Simulation summary

NH3 adsorbed on aminated monoclinic HfO2(001), with 3.8 bridging NH2 and 3.8 bridging OH per nm², coverage 0.95 per nm², intact by r2SCAN+rVV10 (remark: the surface is metastable, as it has a lower form) → shortest bond from adsorbate N to surface Hf 2.42 Å, shortest N-H···O hydrogen bond length, from adsorbate H to acceptor O 2.20 Å, largest Δr(N–H) upon adsorption 0.007 Å